Computed values

Crystal  Symmetry  Method  Mean nearest-neighbour distance of Ge [Å]
Mg6Y4Si3Ge  P1, No. 1  r2SCAN  2.472
Ge5SiC2  Pm, No. 6  r2SCAN  2.143
Sn2Ge3STe4  Cm, No. 8  r2SCAN  2.454